DFT results

Formula	Symmetry	Theory	Result	measured
Ba4SbSn	I4mm	r2SCAN+rVV10	D_calc 5.02 g/cm3; energy relative to the most stable decomposition products 76 meV atom⁻¹; E_coh 3.41 eV atom⁻¹; DOS at the Fermi level 0.49 per eV per atom	-
zinc-blende MgSe	F-43m	r2SCAN	D_calc 3.26 g/cm3; E_coh 3.59 eV atom⁻¹	MgSe (phase not stated): density 4.21 g/cm³, cohesive energy 662 kJ/mol (heats of formation)
wurtzite-stannite CdGeLi2S4	-	r2SCAN	D_calc 3.19 g/cm3; energy relative to the most stable decomposition products -10 meV atom⁻¹; E_coh 3.48 eV atom⁻¹	-
perovskite LaNO2Zr	-	r2SCAN	D_calc 6.51 g/cm3; energy relative to the most stable decomposition products 19 meV atom⁻¹; E_coh 7.06 eV atom⁻¹	-
Rh	-	r2SCAN	D_calc 12.46 g/cm3; energy relative to the most stable decomposition products 0 meV atom⁻¹; E_coh 5.44 eV atom⁻¹; DOS at the Fermi level 1.24 per eV per atom	density 12.41 g/cm³ (wrought metal), cohesive energy 556.5 kJ/mol, or 5.768 eV per atom (fcc, atomisation enthalpy at 298 K)
Cu6Se8SnW	F-43m	r2SCAN	D_calc 6.07 g/cm3; energy relative to the most stable decomposition products -25 meV atom⁻¹; E_coh 3.80 eV atom⁻¹	-
Ag2InGaS4	I-42m	r2SCAN	D_calc 4.78 g/cm3; energy relative to the most stable decomposition products 19 meV atom⁻¹; E_coh 3.42 eV atom⁻¹	-
SbSc4Te3	P-3m1	r2SCAN+rVV10	D_calc 5.65 g/cm3; energy relative to the most stable decomposition products 6 meV atom⁻¹; E_coh 4.71 eV atom⁻¹; DOS at the Fermi level 0.52 per eV per atom	-
ordered In0.5Al0.5As	R3m	r2SCAN	D_calc 4.74 g/cm3; energy relative to the most stable decomposition products 27 meV atom⁻¹; E_coh 3.41 eV atom⁻¹	-
F3GeLi	R3m	r2SCAN+rVV10	D_calc 3.51 g/cm3; energy relative to the most stable decomposition products 89 meV atom⁻¹; E_coh 4.29 eV atom⁻¹	-
CoF4Li2	Imma	r2SCAN+U	D_calc 3.41 g/cm3; energy relative to the most stable decomposition products 20 meV atom⁻¹	-
Ga4GeSb2Se	I-42m	r2SCAN	D_calc 5.31 g/cm3; energy relative to the most stable decomposition products 27 meV atom⁻¹; E_coh 3.12 eV atom⁻¹	-